Calculations on the (110) surface of Sc2HfIn (P4/mmm, #123) (6.9 Å film) with DFT (LDA) yield a work function of 3.4 eV.
Calculations on the (10-11) surface of hexagonal HfB2 (6.4 Å film) with PET-OMat-S (machine-learned potential) yield a surface energy of 2.7 J/m².
With r2SCAN+rVV10, we obtain for the (110) surface of rock-salt PbPo (11.6 Å film) an electron affinity of 4.4 eV.
With hybrid DFT (HSE06), we obtain for a (110)-cut slab of TaRh2Al (about 10 Å thick) a work function of 4.6 eV.
Calculations on the (100) surface of Rb2TiCl4Br2 (I4/mmm, #139) (10.7 Å film) with r2SCAN+D3(BJ)-ATM yield a surface energy of 0.2 J/m².
Calculations on the (010) surface of LuNi (Pnma, #62) (8.0 Å film) with DFT (PBEsol) yield a density of states within about 0.2 eV of the Fermi level of 0.721 states/eV per atom.
Calculations on La4MoSeS2Te8 (Cm, #8) with HSE06+D3(BJ) yield a spin polarisation near the Fermi level of -19.32 % and a largest spin moment on one atom of 1.062 μB.
Calculations on the (110) surface of HfZr3NbN5 (I4mm) (4.5 Å film) with DFT (LDA) (remark: doubtful: it includes the strain energy of another functional's geometry) yield a surface energy of 1.9 J/m².
Calculations on Ti substituting for V in CaVO2 (C2/m) (1 in 8) with hybrid DFT (HSE06) (remark: doubtful) yield a net spin moment of the cell of 1 μB.
With SevenNet-l3i5 (machine-learned potential), we obtain for AgCu8 (R-3, #148) a volume of 13 Å³ per atom.
Calculations on a Se substitutional on S (Se_S) (5-fold site) in SnGe3S2Te2 (Pm, #6) (1 in 8) with DFT (PBEsol) yield a substitution energy of 0.0 eV.
Calculations on the (101) surface of Mg4Y5Zn (P4/mmm, #123) (10.8 Å film) with vdW-DF3-opt1 yield a work function of 3.3 eV.
With DFT (r2SCAN), we obtain for the (110) surface of Cs2RbGaF6 (Fm-3m, #225) (6.5 Å film) a surface energy of 0.3 J/m².
With HISS, we obtain for the (001) surface of IrPTe (P213) (12.0 Å film) (remark: doubtful: it includes the strain energy of another functional's geometry) a surface energy of 1.4 J/m².
Calculations on the (100) surface of CrRh3 (I4/mmm, #139) (3.7 Å film) with DFT (r2SCAN) (remark: doubtful: it includes the strain energy of another functional's geometry) yield a surface energy of 2.5 J/m².
Calculations on enargite-type Cu3SbS4 with DFT (LDA) (remark: doubtful: the average over energy may be far from the value at the Fermi level itself, and can even change the other way) yield a density of states within about 0.4 eV of the Fermi level of 0.235 states/eV per atom.